Simulation summary

Compound & Space group & System & Functional & Remark & Result \\
\hline
LiSc$_{2}$RuO$_{6}$ & No. 14 & Ca on the Sc site, 1 out of 8 & r2SCAN & not the ground state & substitution energy 3.07 eV \\
cesium dibromoiodide(11-20) surface & No. 166 & 9.6 Å slab & HSE06 & - & calculated band gap 2.83 eV \\
Sc$_{2}$Se & No. 139 & - & PBEsol & - & volume 18.7 Å³/atom \\
Sc$_{4}$CTeS & No. 74 & - & MACE-MPA-0 (machine-learned potential) & - & volume 22.5 Å³/atom \\
La$_{3}$NiInS$_{7}$ & No. 173 & Cl on the S site (site 1 of 3), 1 out of 14 & PBEsol & not the ground state & net spin moment of the cell 3 μB; largest spin moment on one atom 1.024 μB \\
Te$_{2}$Se & No. 160 & 2D sheet, 2-layer & vdW-DF-C09 & - & hole mass (harmonic mean over directions) 0.742 m_e \\
WFe$_{2}$Ni(100) surface & No. 119 & 5.4 Å slab & HSE06 & - & work function 4.33 eV \\
Hf$_{2}$Ti$_{2}$Se$_{5}$Te$_{3}$ & No. 6 & 2D sheet, 2-layer & r2SCAN & - & density of states within about 0.2 eV of the Fermi level 0.258 states/eV per atom \\